DFT results

[r2SCAN] ordered InSe₀.₇₅S₀.₂₅, substitutional Cd on the In site (site 4 of 4) in a sheet, 25% Cd (remark: doubtful): work function = 6.05 eV
[PBE0@PBE] calcium magnesium hydride (CaMgH₄) [P2₁/m, no. 11], neutral Ca-on-Mg antisite defect, 24-atom cell: calculated maximum gap around the Fermi energy = 4.189 eV, calculated energy gap between occupied and unoccupied states = 4.189 eV
[LDA] intermetallic Sc₈Cu₃AgAl₄ [Pm-3m, no. 221]: ρ = 4.471 g/cm3, mean nearest-neighbour (NN) spacing = 2.822 Å, cell length a = 6.577 Å, Cu–neighbour distance averaged over the 8 closest atoms = 2.831 Å, Ag–neighbour distance averaged over the 8 closest atoms = 2.901 Å
[GFN1-xTB (tight binding)] ordered AlP₀.₂₅As₀.₇₅ [I-42m, no. 121]: V/N = 21.5 Å3/atom